{"compound": "MnCrS4", "space_group": "C2/m", "method": "r2SCAN+rVV10", "E_f [eV/atom]": -0.79}
{"compound": "Ba3Sr2Mg2Au4", "space_group": "P-3m1", "method": "r2SCAN+rVV10", "CIELAB lightness": 85, "CIELAB a* (+ red, − green)": 1, "color parameter b*": 1, "chroma in the CIE L*a*b* colour space": 1}
{"compound": "C6H4Cl3N", "space_group": "P21", "method": "HSE06", "calculated band gap [eV]": 4.11}
{"compound": "Mg3HfPt2", "space_group": "Pmc21", "method": "r2SCAN", "Mg–Pt nearest-neighbor distance [Å]": 2.61, "Hf–Pt nearest-neighbor distance [Å]": 2.69}
{"compound": "Rb3Sc2PaS6", "space_group": "C2/m", "method": "r2SCAN+rVV10", "magnitude of the Pa spin magnetic moment with spin-orbit coupling [Bohr magnetons]": 0.86}
{"compound": "PbBiCu4FeS6", "space_group": "Pmc21", "method": "r2SCAN shifted to the HSE06 gap", "refractive index for 589 nm light polarised parallel to the a-axis": 3.97, "refractive index along the b axis at 589 nm": 4.05, "real part of the refractive index for E ∥ c at 589 nm": 3.79}
{"compound": "Cs3Ba2USe6", "space_group": "C2/m", "method": "r2SCAN+rVV10", "E_f [eV/atom]": -1.82}
{"compound": "LiTl2ScF6", "space_group": "Fm-3m", "method": "r2SCAN", "conduction-band density-of-states effective mass [m_e]": 1.1, "effective DOS Nc (T = 300 K) [cm⁻³]": 2.8e+19, "energy separation between the two lowest conduction bands [eV]": 0.81, "hole effective mass mh* [m_e]": 1.6, "density of states effective mass of holes [m_e]": 9.8, "effective valence band density of states (300 K) [cm⁻³]": 7.8e+20}